DFT (PBEsol) gives FeSi-type CrGe (-1% equibiaxial strain in (001)) a net moment of 0.4 μB/atom.

PBEsol+SOC predicts that ErZn₅ (No. 191) has a net moment of 0.4 μB/atom.

DFT (PBEsol) gives Co₂CuAl (No. 123) a net moment of 0.5 μB/atom.

DFT (PBEsol) predicts that MnCu₄S₅ (No. 82) (+2% equibiaxial strain in (001)) (remark: doubtful: the smearing may have much effect on the result) has a net moment of 0.1 μB/atom.

HSEsol predicts that Ni2Fe2Co2Pd (Pm) (Pm order with 42% unlike pairs) has a net moment of 1.8 μB/atom.

DFT (r2SCAN) gives NiRh₇Pd₂ (No. 5) (+1.6% equibiaxial strain in (001)) a net moment of 0.3 μB/atom.

DFT (PBEsol) predicts that ZrTa2Fe3 (P4/mmm) (spins ferromagnetic) has a net moment of 0.3 μB/atom.

HISS gives Cs₂NiF₅ (No. 123) a net moment of 0.0 μB/atom.

DFT (PBEsol) predicts that Pd6MnNiS8 (P2/m) (+0.5% uniaxial strain along [100]) has a net moment of 0.2 μB/atom.

rev-vdW-DF2 predicts that VMo2PtSe8 (P2/m) has a net moment of 0.1 μB/atom.

WC predicts that TiNbCu₄Al₂ (No. 123) (remark: doubtful) has a net moment of 0.1 μB/atom.

DFT (r2SCAN) gives U₃RuRh₂Sn₃ (No. 174) (+1% equibiaxial strain in (0001)) (remark: doubtful) a net moment of 0.7 μB/atom.

PBEsol+SOC predicts that Ti₄CoCu₈Al₃ (No. 123) (at p = 8 GPa) has a net moment of 0.2 μB/atom.

LC-ωPBE gives GdCdAsO (No. 129) a net moment of 1.8 μB/atom.

DFT (r2SCAN) gives CrMoF₆ (No. 148) a net moment of 0.8 μB/atom.

SCAN gives RuAgF6 (R-3) (-2.4% uniaxial strain along [0001]) (remark: doubtful: the run may have ended in a false, metastable or unconverged electronic or spin state) a net moment of 0.1 μB/atom.

PBEsol+U gives Gd₂O₂Te (No. 139) a net moment of 2.8 μB/atom.

DFT-LDA predicts that CoPd₂ (No. 139) has a net moment of 0.9 μB/atom.

DFT (PBEsol) predicts that Nb₆Fe₇ (No. 166) (at p = 4 GPa) has a net moment of 0.5 μB/atom.

hybrid DFT (HSE06) predicts that In₂MnZnF₆ (No. 225) (-2% [110] uniaxial strain) has a net moment of 0.5 μB/atom.

DFT-LDA predicts that U₂PtC₂ (No. 139) has a net moment of 0.4 μB/atom.

DFT (PBEsol) gives TaMnCo₂ (No. 123) (120° magnetic spiral) a net moment of 0.0 μB/atom.

PBE+U gives Tl₂Co₂Ga₂O₉ (No. 55) a net moment of 0.0 μB/atom.

DFT (r2SCAN) predicts that Mn3CdO4 (Pmmm) (on the lattice of Mg3CdO4) has a net moment of 1.9 μB/atom.

DFT (PBEsol) gives V₂Pd₃Pt₃ (No. 47) (in the unit cell of Nb₂Pd₃Pt₃) a net moment of 0.1 μB/atom.

GAM predicts that NpSi₃ (No. 123) has a net moment of 0.0 μB/atom.

rMGGAC gives Fe6BGe2 (P-62m) a net moment of 1.5 μB/atom.

DFT (r2SCAN) predicts that MnPd5As (P4/mmm) (-3% biaxial strain in the (001) plane, other dimensions held) (remark: not the ground state) has a net moment of 0.0 μB/atom.

DFT (r2SCAN) gives Cu5CoPd3Pt (Pmm2) a net moment of 0.2 μB/atom.

DFT (r2SCAN) gives UAu₂Si₂ (No. 129) (remark: not the ground state) a net moment of 0.5 μB/atom.

hybrid DFT (HSE06) predicts that Sr2LaFe3O9 (P-3m1) (-0.5% biaxial strain in the (0001) plane) has a net moment of 0.9 μB/atom.

DFT (PBEsol) gives NiPd5 (C2/m) a net moment of 0.5 μB/atom.